Simulation summary

[rVV10] monoclinic mercury(II) cyanamide (P21/c): theoretical smallest direct gap = 1.786 eV
[TASK] orthorhombic GeSi5 (Imm2), under uniaxial strain of -2.25% in the [010] direction: theoretical smallest direct gap = 1.505 eV
[HSE06 hybrid DFT] Sn7STe6 (R-3m) (remark: doubtful: the gap is so narrow that the bands may be crossed or inverted): theoretical smallest direct gap = 0.159 eV
[HSE06+D3(BJ)] CdI2-type silicon disulfide (P-3m1), under uniaxial strain of +0.75% in the [11-20] direction: theoretical smallest direct gap = 2.884 eV, energy relative to the unstrained cell = 0.621 meV/atom, uniaxial stress, positive in tension = 1.610 GPa